DFT results

When CF3CHO* on Ir(100) is calculated with r²SCAN+rVV10//rev-vdW-DF2 (remark: the same calculation in rev-vdW-DF2 missed its lab check), the energy of adsorption (negative = exothermic) is -1.83 eV and the ΔE_form (ref. H2O(g), CH4(g), HF(g), H2(g)) is 3.34 eV.
When Si3H8 at Si-terminated MoSi2(112) (tetragonal polymorph) precovered by 1.8 C6H6 per nm² (slab area 1.65 × 10⁻¹⁴ cm² per cell) is calculated with rev-vdW-DF2 (remark: this method missed its lab check on clean surfaces), the energy of adsorption (negative = exothermic) is -0.68 eV.
When SiMe3(OH) adsorbed on bare monoclinic ZrO2(-111) (molecularly adsorbed at 0.75 per nm²) is calculated with RPBE-D3//r²SCAN+rVV10 (remark: not checked against measurements; at best metastable, as a reacted form is lower in r2SCAN+rVV10), the adsorption energy, defined as E(adsorbate/surface) − E(surface) − E(free adsorbate) is -1.43 eV.
We ran rev-vdW-DF2 on MoCl4 on Mo(321) with 10.8 preadsorbed O atoms per nm² (slab area 1.11 × 10⁻¹⁴ cm² per cell) (remark: this method missed its lab check on clean surfaces; the layer rearranges into a higher form than its reference, and a lower one may exist; it may split as it lands) and found that its energy of adsorption (negative = exothermic) is -3.56 eV.